DFT results

Task: estimate the r2SCAN meta-GGA result for Hf<sub>3</sub>TiNb<sub>2</sub>CoSb<sub>2</sub> in Amm2.
Answer: mean distance from Nb to its 13 nearest neighbours 3.127 Å